Simulation summary

1. tellurium dioxide [C2]: PBEsol cell length b 4.736 Å, c-axis lattice parameter 5.364 Å, calculated density 5.935 g cm⁻³, β angle of the conventional unit cell 94.94 ° [measured: TeO2 (paratellurite, P41212): density 6 g/cm³ (293 K)]